DFT results

PtSnMoS$_{6}$ (P312), 2D form, number of layers: 1 by HSE06 -> calculated electronic band gap 0.67 eV
manganese hexafluorotitanate (Fm$\bar{3}$m) by WC (remark: doubtful) -> electron effective mass m* 2.50 m₀
Zr$_{2}$SiGeO$_{8}$ (I$\bar{4}$m2) by r2SCAN -> stiffness matrix element C33 456.7 GPa, stiffness matrix element C44 97.83 GPa, Voigt-Reuss-Hill Poisson ratio ν$_{VRH}$ 0.305, polycrystalline P-wave velocity 8.369 km s⁻¹, transverse elastic wave velocity in the polycrystal 4.430 km s⁻¹, θ$_{D}$^el 655.2 K
WMoSiGe3 (Amm2), Zn substituting for Ge (next to 2 Ge, 3 Mo, 3 Si and 2 W), 1 in 18 by r2SCAN -> a-axis length 4.643 Å, b 4.649 Å, c lattice constant 8.130 Å, average distance from the impurity site to the 10 nearest atoms 2.692 Å, relative change in volume per atom -0.050 %
KRbAg$_{2}$O$_{4}$ (Amm2) by PBEsol -> bulk modulus 32 GPa
Y$_{5}$TeSe$_{5}$ (C2/m), (010) slab, 8.6 Å thick layer by SevenNet-0 (machine-learned potential) -> specific surface energy 0.31 J/m^2
CaMo$_{2}$O$_{6}$ (C2/m) by BLYP -> calculated electronic band gap 0.29 eV
TaW$_{2}$Mo (Fm$\bar{3}$m) by PBEsol -> DOS within ~0.2 eV of E$_{F}$ 0.408 states/eV per atom, mean carrier speed at the Fermi energy 8.059 10⁵ m/s, Hill-averaged shear modulus G$_{H}$ 124.7 GPa, E$_{Hill}$ 326.3 GPa, stiffness matrix element C11 480.1 GPa, stiffness matrix element C12 185.5 GPa
TiAu$_{2}$ (I4/mmm), point defect W$_{\mathrm{Au}}$, 1 in every 18 substituted by r2SCAN -> a-axis length 3.422 Å, c lattice constant 8.627 Å, average distance from the impurity site to the 10 nearest atoms 2.783 Å, relative change in volume per atom -0.187 %
BaAuGa$_{2}$ (Cmcm) by HSE06 -> DOS within ~0.2 eV of E$_{F}$ 0.386 states/eV per atom
ZrZn$_{3}$ (P6$_{3}$/mmc) by HSE06 -> DOS within ~0.2 eV of E$_{F}$ 0.341 states/eV per atom
β-vanadium(V) oxide, point defect Li$_{\mathrm{V}}$ (4-fold site), 1 in every 8 substituted by r2SCAN0 -> calculated gap between the highest occupied and lowest unoccupied levels 1.411 eV, total magnetic moment per cell 4 μ_B, maximum atom-resolved spin moment 1.542 μ_B
SrMgAg (P4/nmm) by OFR2 -> DOS within ~0.2 eV of E$_{F}$ 0.679 states/eV per atom
GdPt2Si2 (P4/nmm), (100) surface, 8.3 Å film by r2SCAN (remark: doubtful: it includes the strain energy of another functional's geometry) -> specific surface energy 1.38 J/m^2
RhIn$_{6}$ (P4/mmm) by v2-sregTM -> DOS within ~0.4 eV of E$_{F}$ 0.486 states/eV per atom
Ta$_{2}$PdAl$_{3}$ (P6$_{3}$/mmc), (10$\bar{1}$0) slab, 4.5 Å thick layer by r2SCAN+SOC -> E$_{vac}$ − E$_{F}$ 4.36 eV